{"compound": "In-Ga-O in the amorphous phase (In:Ga at. ratio 1:5)", "system": "O atom (bonded to 1 In and 2 Ga; 2.38 Å from the defect) at an O vacancy holding one H (charge +1; as H on metal; the missing O was bonded to 4 Ga; nearest metals Ga at 1.9 Å, Ga at 2.1 Å, Ga at 2.5 Å, Ga at 2.7 Å and Ga at 3.0 Å)", "method": "DFT (r2SCAN)", "remark": "such values missed their lab check; a learned potential made the glass; the structure isn't a minimum in HSE06; includes a lasting rearrangement of the glass", "quadrupole coupling C_Q of ¹⁷O [MHz]": 4.32, "field-gradient asymmetry η": 0.71}
{"compound": "Ga-Zn-O in the amorphous phase (Ga:Zn at. ratio 2:1)", "system": "O atom (bonded to 2 Ga and 1 Zn; 2.76 Å from the defect) at an O vacancy with one H 2.2 Å away (charge -1; as H on metal; the missing O was bonded to 2 Ga and 1 Zn; the metals nearest to the vacant site are Ga at 1.2 Å, Zn at 1.9 Å, Ga at 2.4 Å, Ga at 2.7 Å and Zn at 3.1 Å)", "method": "HSE06 on r²SCAN geometries", "remark": "such values missed their lab check; a learned potential made the glass; metals trap two of the electrons", "quadrupole coupling C_Q of ¹⁷O [MHz]": 5.81}
{"compound": "amorphous Ga2O3", "system": "O atom (bonded to 3 Ga; 3.53 Å from the defect) at interstitial H (charge +1; as a hydroxyl; nearest metals Ga at 2.3 Å, Ga at 2.3 Å, Ga at 2.5 Å, Ga at 2.5 Å and Ga at 3.1 Å)", "method": "LAK on r²SCAN geometries", "remark": "such values missed their lab check; a learned potential made the glass", "quadrupole coupling C_Q of ¹⁷O [MHz]": 4.49}
{"compound": "a-InGaZnO (In:Ga:Zn = 1:4:1)", "system": "O atom (bonded to 2 Ga and 1 Zn; 3.48 Å from the defect) at interstitial H (charge +1; as a hydroxyl; nearest metals Ga at 2.3 Å, Ga at 2.6 Å, In at 2.7 Å, Zn at 3.0 Å and Ga at 3.2 Å)", "method": "DFT (r2SCAN)", "remark": "such values missed their lab check; a learned potential made the glass", "quadrupole coupling C_Q of ¹⁷O [MHz]": 4.90, "field-gradient asymmetry η": 0.35}
{"compound": "Ga-Zn-O in the amorphous phase (Ga:Zn at. ratio 1:5)", "system": "O atom (bonded to 2 Ga and 1 Zn; 3.11 Å from the defect) at interstitial H (charge -1; as H on metal; nearest metals Zn at 1.6 Å, Zn at 1.7 Å, Zn at 2.5 Å, Zn at 3.0 Å and Ga at 3.0 Å)", "method": "HSE06 on r²SCAN geometries", "remark": "such values missed their lab check; a learned potential made the glass; usually not the lowest form at this charge; includes a lasting rearrangement of the glass", "quadrupole coupling C_Q of ¹⁷O [MHz]": 5.19}
{"compound": "Ga-Zn-O in the amorphous phase (Ga:Zn at. ratio 1:2)", "system": "O atom (bonded to 1 Ga and 2 Zn; 3.11 Å from the defect) at interstitial H (charge -1; as H on metal; nearest metals Zn at 1.7 Å, Zn at 1.8 Å, Zn at 1.9 Å, Zn at 2.6 Å and Zn at 3.3 Å)", "method": "HSE06 on r²SCAN geometries", "remark": "such values missed their lab check; a learned potential made the glass; usually not the lowest form at this charge", "quadrupole coupling C_Q of ¹⁷O [MHz]": -5.11}
{"compound": "low-density a-InGaZnO₄ model with ρ = 5.53 g·cm⁻³", "system": "O atom (bonded to 1 In, 1 Ga and 1 Zn; 2.85 Å from the defect) at an O vacancy with one H 2.6 Å away (charge -1; as H on metal; the missing O was bonded to 2 In and 1 Zn; the metals nearest to the vacant site are In at 1.5 Å, In at 1.9 Å, Zn at 3.3 Å, Zn at 3.4 Å and Zn at 3.5 Å)", "method": "LAK on r²SCAN geometries", "remark": "such values missed their lab check; a learned potential made the glass; the structure isn't a minimum in HSE06; metals trap two of the electrons, and in HSE06 such forms are almost never as stable as charge +1", "quadrupole coupling C_Q of ¹⁷O [MHz]": 4.67}
{"compound": "In-Ga-O in the amorphous phase (In:Ga at. ratio 1:2)", "system": "O atom (bonded to 3 In and 1 Ga at 1.98 to 2.37 Å), defect-free, melt-quenched sample 7", "method": "r²SCAN with semicore states", "remark": "such values missed their lab check; a learned potential made the glass", "quadrupole coupling C_Q of ¹⁷O [MHz]": 3.21}
{"compound": "a-InGaZnO (In:Ga:Zn = 3:2:1)", "system": "O atom (bonded to 3 In and 1 Zn; 2.66 Å from the defect) at an O vacancy holding one H (charge +1; as H on metal; the missing O was bonded to 1 Ga and 3 Zn; nearest metals Ga at 1.8 Å, Zn at 2.1 Å, Zn at 2.4 Å, Zn at 2.5 Å and In at 3.2 Å)", "method": "LAK on r²SCAN geometries", "remark": "such values missed their lab check; a learned potential made the glass", "quadrupole coupling C_Q of ¹⁷O [MHz]": -2.82}
{"compound": "amorphous Ga-Zn oxide (Ga:Zn = 5:1)", "system": "O atom (bonded to 2 Ga and 1 Zn at 1.82 to 2.03 Å), defect-free, quenched sample 4", "method": "LAK on r²SCAN geometries", "remark": "such values missed their lab check; a learned potential made the glass", "quadrupole coupling C_Q of ¹⁷O [MHz]": 3.96}
{"compound": "amorphous In-Ga-Zn oxide (In:Ga:Zn = 3:1:2)", "system": "O atom (bonded to 3 In and 1 Zn; 2.89 Å from the defect) at an O vacancy with one H 4.4 Å away (charge -1; as H on metal; the missing O was bonded to 3 In; the metals nearest to the vacant site are In at 1.5 Å, In at 2.2 Å, Ga at 2.5 Å, In at 2.7 Å and In at 3.5 Å)", "method": "LAK on r²SCAN geometries", "remark": "such values missed their lab check; a learned potential made the glass; it may ionize in a larger cell; metals trap two of the electrons, and in HSE06 such forms are almost never as stable as charge +1; includes a lasting rearrangement of the glass", "quadrupole coupling C_Q of ¹⁷O [MHz]": 1.85}
{"compound": "In-Zn-O in the amorphous phase (In:Zn at. ratio 1:2)", "system": "O atom (bonded to 4 Zn at 1.97 to 1.98 Å), defect-free, melt-quenched sample 5", "method": "r²SCAN with semicore states", "remark": "such values missed their lab check; a learned potential made the glass", "quadrupole coupling C_Q of ¹⁷O [MHz]": 1.51}